Simulation summary

- amorphous In-Ga-Zn oxide (In:Ga:Zn = 5:1:6), O atom (neighbours In at 2.05 Å (which has 5 O), In at 2.15 Å (5 O), In at 2.31 Å (6 O), In at 2.54 Å (6 O); 2.59 Å from the defect) at an O vacancy (charge +2; the missing O was bonded to 3 In and 1 Zn; nearest metals In at 2.4 Å, In at 2.5 Å, Zn at 2.7 Å, In at 2.9 Å and Zn at 3.1 Å): LAK on r2SCAN geometries (remark: such values missed their lab check; a learned potential made the glass; the sign means little, as η is near 1) ¹⁷O quadrupole coupling C_Q (eQV_zz/h) 3.48 MHz, asymmetry η_Q of the quadrupole coupling tensor 0.97